Calculated properties

compound; system; functional; remark; result
c-boron nitride; C substituting for B (CB); DD-RSH-CAM; this method missed its lab check; "maximum stable charge state 1 e; lowest thermodynamically stable charge state -1 e"
polar orthorhombic zirconia; B substituting for Zr (BZr); DD-RSH-CAM; "the carriers may be the host's own; a charge may not be stable; this method missed its lab check"; maximum stable charge state 3 e